Simulation summary

* Hf8BN3O4 [#166]: MACE-MPA-0 (machine-learned potential) (remark: doubtful: the cell and its end members may not have kept one structure) formation energy referenced to the R-3m phases of Hf2BO and Hf2NO -31.99 meV atom⁻¹